DFT-HSE06 gives orthorhombic RbSrAlF6 (Imma) a computed VBM–CBM gap of 8.92 eV.
DFT-HSE06 predicts that monoclinic CaAsS3 (P21/c) has a computed VBM–CBM gap of 3.19 eV.
DFT-HSE06 predicts that monoclinic TlPm(SO4)2 (C2/m) (remark: 4f levels left out) has a computed VBM–CBM gap of 6.67 eV.
DFT-HSE06 predicts that CaMg3GeN4 (I41/a) has a computed VBM–CBM gap of 3.40 eV.
DFT-HSE06 predicts that Y2ZnS4 (Fd-3m) has a computed VBM–CBM gap of 1.64 eV.
DFT-HSE06 gives cubic BaPd3S4 (Pm-3n) a computed VBM–CBM gap of 0.00 eV.
r2SCAN+rVV10 gives monoclinic Rb3Sr2PaSe6 (C2/m) a computed VBM–CBM gap of 1.99 eV.
DFT-HSE06 gives rhombohedral K3In3SnBr8 (R-3m) a computed VBM–CBM gap of 3.27 eV.